With r²SCAN+rVV10, we obtain for B₃ON₂F in #59 a bulk elastic modulus of 55 GPa.
Calculations on B₂AsP in #115 with r2SCAN yield a bulk elastic modulus of 155 GPa.
With r2SCAN, we obtain for Zn3BeSe4 in P-43m a bulk elastic modulus of 68 GPa.
With r²SCAN+U, we obtain for NiAs₂O₆ in #162 a bulk elastic modulus of 175 GPa.
With r²SCAN+rVV10, we obtain for LuSbPo3 in Pnma a bulk elastic modulus of 25 GPa.
With r2SCAN, we obtain for lanthanum dodecaboride (LaB₁₂) in #225 a bulk elastic modulus of 157 GPa.
Calculations on Sr₃LaTi₄N₈ in #35 with r2SCAN yield a bulk elastic modulus of 135 GPa.
Calculations on MgHgSi₂As₄ in #82 with r2SCAN yield a bulk elastic modulus of 67 GPa.
Calculations on lithium aluminide (LiAl) in #51 with r2SCAN yield a bulk elastic modulus of 42 GPa.
With r2SCAN, we obtain for GdFeNiCu in R3m a bulk elastic modulus of 108 GPa.
With r²SCAN+rVV10, we obtain for Zn₂AsI in #122 a bulk elastic modulus of 43 GPa.
Calculations on shandite-type Co₃InSnS₂ with r2SCAN yield a bulk elastic modulus of 113 GPa.
With r2SCAN, we obtain for BaGaSnH in R3m a bulk elastic modulus of 40 GPa.
With r²SCAN+U, we obtain for Bi2FeGaO6 in Pc a bulk elastic modulus of 112 GPa.
With r2SCAN, we obtain for Y₂IrAlH₁₂ in #122 a bulk elastic modulus of 62 GPa.
Calculations on Lu₃Mg₂GaTi₂O₁₂ in #142 with r2SCAN yield a bulk elastic modulus of 160 GPa.
With r2SCAN, we obtain for LiGaTiGeO₆ in #8 a bulk elastic modulus of 164 GPa.
Calculations on t-sodium thiophosphate with r²SCAN+rVV10 yield a bulk elastic modulus of 29 GPa.
With r2SCAN, we obtain for alpha-manganese selenide in #225 a bulk elastic modulus of 72 GPa.
Calculations on In₁₁S₁₆ in #166 with PBEsol yield a bulk elastic modulus of 59 GPa.
Calculations on Fe₇Ni₅ in #65 with r2SCAN yield a bulk elastic modulus of 187 GPa.
With r²SCAN+D4, we obtain for PtGa₂V₂Te₇ in #160 a bulk elastic modulus of 33 GPa.
With r²SCAN+U, we obtain for AlV3O6F2 in Pmm2 a bulk elastic modulus of 157 GPa.
With r²SCAN+rVV10, we obtain for KPb₄LaSe₆ in #141 a bulk elastic modulus of 46 GPa.